Calculated properties

crystal  case  functional  remark  ¹⁷O QCC (C_Q) [MHz]
amorphous-phase InGaZnO4  O atom (bonded to 2 In and 1 Ga; 2.80 Å from the defect) at interstitial H (charge -1; as H on metal; nearest metals Ga at 1.8 Å, In at 2.0 Å, Ga at 2.9 Å, In at 2.9 Å and In at 3.0 Å)  HSE06 on r2SCAN geometries  such values missed their lab check; a learned potential made the glass; usually not the lowest form at this charge  5.41